Calculated properties

At the r2SCAN+rVV10 level, Pd_Se in free-standing monolayer 2H-WSe2 shows a stable defect charge q (EF = midgap) of 0.00 e.
According to rev-vdW-DF2, OH occupying one Se site in an unsupported 1T-phase SnSe2 monolayer has a stable defect charge q (EF = midgap) of 1 e.
According to rev-vdW-DF2, V on Mo (substitutional) in a freestanding 2H-MoTe2 monolayer has a stable defect charge q (EF = midgap) of -1 e.
At the dielectric-dependent range-separated hybrid r2SCAN level, C on S's site in free-standing monolayer 2H-MoS2 (remark: a charge is only barely stable) shows a stable defect charge q (EF = midgap) of 0.00 e, a highest accessible stable charge state q of 1 e and a minimum stable charge state of -1 e.
At the dielectric-dependent range-separated hybrid r2SCAN level, Ta_Mo in free-standing monolayer 2H-MoSe2 (remark: a charge is only barely stable) shows a stable defect charge q (EF = midgap) of -1 e, a highest accessible stable charge state q of 1 e and a minimum stable charge state of -1 e.
At the rev-vdW-DF2 level, substitutional Nb on the W site next to S vacancy in freestanding 2H-WS2 monolayer shows a stable defect charge q (EF = midgap) of -1 e.
At the dielectric-dependent range-separated hybrid r2SCAN level, substitutional Sb on the Ga site in freestanding GaSe monolayer shows a stable defect charge q (EF = midgap) of 0.00 e, a highest accessible stable charge state q of 2 e and a minimum stable charge state of -2 e.
According to DFT-HSE06, Se adsorbed on free-standing monolayer 1T-PtSe2 has a stable defect charge q (EF = midgap) of 0.00 e and a unique stable charge state of 0.00 e.
According to DFT-HSE06, Pt adatom on free-standing phosphorene has a stable defect charge q (EF = midgap) of 0.00 e and a unique stable charge state of 0.00 e.
At the DFT-HSE06 level, Y adsorbed on free-standing monolayer 1T-SnS2 (remark: a further charge may be stable; a charge is only barely stable) shows a stable defect charge q (EF = midgap) of 1 e, a highest accessible stable charge state q of 2 e and a minimum stable charge state of 0.00 e.
At the dielectric-dependent range-separated hybrid r2SCAN level, substitutional B on the Se site in freestanding InSe monolayer shows a stable defect charge q (EF = midgap) of 0.00 e, a highest accessible stable charge state q of 1 e and a minimum stable charge state of -1 e.
At the r2SCAN+rVV10 level, a single N atom adsorbed on a suspended h-BN monolayer shows a stable defect charge q (EF = midgap) of -1 e.
At the DFT-HSE06 level, Cl on Se's site in free-standing monolayer 1T-ZrSe2 shows a stable defect charge q (EF = midgap) of 1 e, a highest accessible stable charge state q of 1 e and a minimum stable charge state of 0.00 e.
At the r2SCAN+rVV10 level, substitutional Cl on the Bi site in freestanding BiOCl monolayer shows a stable defect charge q (EF = midgap) of -1 e.
At the rev-vdW-DF2 level, substitutional In on the Sn site in freestanding SnO monolayer shows a stable defect charge q (EF = midgap) of -1 e.
At the dielectric-dependent range-separated hybrid r2SCAN level, N on S's site in free-standing monolayer 1T-PtS2 shows a stable defect charge q (EF = midgap) of 0.00 e, a highest accessible stable charge state q of 1 e and a minimum stable charge state of -1 e.
According to r2SCAN+rVV10, OH occupying one S site in an unsupported 1T-phase HfS2 monolayer has a stable defect charge q (EF = midgap) of 1 e.